Crystal & Space group & Theory & Remark & Result \\
\hline
Li10N3Br & P-6m2 & r²SCAN shifted to the HSE06 gap & - & calculated offset of the absorption onset above the band gap 0.48 eV; optical absorption edge at 10 μm⁻¹ (direct transitions only) 3.31 eV; α$_{direct}$ at λ = 589 nm 0.00 per μm; ideal PCE at 0.5 μm absorber thickness (direct transitions only) 4.3 % \\
La$_{2}$MgAu$_{4}$Sn$_{3}$ & P$\bar{4}$m2, no. 115 & r2SCAN & - & Fermi-level density of states 0.34 per eV per atom \\
Mn$_{2}$Ni$_{3}$IrGa$_{2}$ & P$\bar{4}$m2, no. 115 & r2SCAN & - & bulk modulus 178 GPa \\
Mg$_{2}$CuAu$_{9}$ & P4/mmm, no. 123 & r2SCAN & - & absorption cross section per unit volume of a small sphere in water from 400 to 700 nm 26 μm²/μm³; absorption cross section per unit volume of a small sphere in water from 700 to 1350 nm 1.3 μm²/μm³ \\
Mn$_{2}$Se$_{3}$S & Pm, no. 6 & r²SCAN+rVV10 & - & Fermi-level density of states 0.23 per eV per atom \\
Na$_{3}$AmCl$_{6}$ & R3, no. 146 & r²SCAN+rVV10 & - & magnetic moment per atom 0.60 μB per atom \\
Cs2TlCuF6 & I4/mmm & r²SCAN+U & - & V$_{zz}$(Cu) -20.8 ×10²¹ V/m²; (V$_{xx}$ − V$_{yy}$)/V$_{zz}$ at the Cu site 0.00; absolute value of the nuclear quadrupole coupling constant of copper 110 MHz; highest Cu NQR frequency 55.2 MHz \\
Al$_{2}$Si$_{2}$O$_{5}$(OH)$_{4}$ & Cc, no. 9 & r²SCAN+rVV10 & - & mean Bader atomic volume of aluminum 3.2 Å3; mean Bader atomic volume of hydrogen 2.3 Å3; mean Bader atomic volume of silicon 2.7 Å3; mean Bader atomic volume of oxygen 15.5 Å3 \\
LaAuTe & P4/nmm, no. 129 & r²SCAN+rVV10 & metallic, and in good metals electrons carry most of the heat & bulk/shear modulus ratio 6.50; longitudinal acoustic velocity 2.94 km s⁻¹; S-wave velocity V$_{S}$ 1.05 km s⁻¹; Debye-averaged speed of sound 1.20 km s⁻¹; θ$_{D}$ 116 K; minimal lattice thermal conductivity (k$_{min}$) 0.30 W/mK \\
Rb$_{2}$LaNb$_{2}$O$_{7}$Cl & P4/mmm, no. 123 & r2SCAN & - & bulk/shear modulus ratio 1.95; longitudinal acoustic velocity 4.69 km s⁻¹; S-wave velocity V$_{S}$ 2.59 km s⁻¹; Debye-averaged speed of sound 2.88 km s⁻¹; θ$_{D}$ 331 K; minimal lattice thermal conductivity (k$_{min}$) 0.81 W/mK \\
LaZn$_{2}$ & Imma, no. 74 & r2SCAN & - & reflectance at a wavelength of 450 nm 64 %; reflectance at a wavelength of 550 nm 62 %; reflectance at a wavelength of 633 nm 59 %; reflectance at a wavelength of 650 nm 58 % \\
BaCaCuGa & R3m, no. 160 & r²SCAN+rVV10 & - & mean Bader atomic volume of barium 39.9 Å3; mean Bader atomic volume of calcium 27.8 Å3; mean Bader atomic volume of copper 25.5 Å3; mean Bader atomic volume of gallium 34.6 Å3 \\